DFT results

Calculations on In2Ga2PSb3 [Cm] (at 1.5 GPa) with PBEsol (remark: without LO-TO splitting) yield a top zone-centre optical mode of 341 1/cm.
Calculations on the Zr-Cu-Sn compound Zr2CuSn [P4/mmm, tetragonal] (fixed Ti2CuSn cell) with r2SCAN (remark: without LO-TO splitting) yield a top zone-centre optical mode of 298 1/cm.